First-principles data

NbKO2 (Cm, monoclinic)
functional: r2SCAN+rVV10
formation energy: -2.28 eV per atom

Co2Li3H9 (P-3m1, trigonal)
functional: r2SCAN meta-GGA
formation energy: -0.25 eV per atom

In2BaSiS6 (P1, triclinic)
functional: r2SCAN+rVV10
formation energy: -1.17 eV per atom

V2LiO4 (P41, tetragonal)
functional: r2SCAN+U
formation energy: -2.49 eV per atom

Rb2ZrTe3 (Cmcm)
functional: DFT (PBE)
formation energy: -1.02 eV per atom

CoAgK2F6 (P-1, triclinic)
functional: r2SCAN+U
formation energy: -2.38 eV per atom

CrFeNiO4 (Imma, orthorhombic)
functional: r2SCAN meta-GGA
formation energy: -1.86 eV per atom

Pb5Br4F6 (I4/mmm)
functional: r2SCAN meta-GGA
formation energy: -2.00 eV per atom

BaCeN2 (R-3m)
functional: DFT (PBE)
formation energy: -1.01 eV per atom

Pd4RhBaAs3 (Cmcm, orthorhombic)
functional: DFT (PBE)
formation energy: -0.62 eV per atom

ZrY2CaO6 (Ibca, orthorhombic)
functional: r2SCAN meta-GGA
formation energy: -3.71 eV per atom

CoNi3KO8 (R-3m, rhombohedral), spin polarisation off
functional: r2SCAN meta-GGA
formation energy: -1.22 eV per atom

AlHSe (P212121, orthorhombic)
functional: r2SCAN+rVV10
formation energy: -0.57 eV per atom

Rh3La3B2 (P-62m, hexagonal), spin polarisation off
functional: r2SCAN meta-GGA
formation energy: -0.54 eV per atom

tetragonal zinc diphosphide
functional: HSE06 hybrid DFT
formation energy: -0.33 eV per atom
measured: formation enthalpy = -101.7 kJ/mol, or -0.3513 eV/atom (tetragonal, 298 K)

sodium germanate (Cmc21, orthorhombic)
functional: r2SCAN meta-GGA
formation energy: -1.95 eV per atom

silver tetrabromoaluminate (P-42c, tetragonal)
functional: r2SCAN+rVV10
formation energy: -0.98 eV per atom

ScLiGe2O6 (R3, rhombohedral)
functional: r2SCAN meta-GGA
formation energy: -2.42 eV per atom

ferric oxide (C2/c, monoclinic)
functional: r2SCAN+U
formation energy: -1.64 eV per atom
measured: Fe2O3 (hematite, R-3c): formation enthalpy = -196.5 kcal/mol (298 K)

AgCs2F6 (I4/mmm, tetragonal)
functional: HSE06 hybrid DFT
formation energy: -1.82 eV per atom

GaYK2Te4 (P-1, triclinic)
functional: r2SCAN meta-GGA
formation energy: -1.19 eV per atom

S2OCl6 (P1)
functional: r2SCAN+D4
formation energy: -0.44 eV per atom

CsAuC2N2 (R-3m, rhombohedral)
functional: r2SCAN+rVV10
formation energy: -0.07 eV per atom

CoLi5N3 (C2/m, monoclinic)
functional: r2SCAN meta-GGA
formation energy: -0.42 eV per atom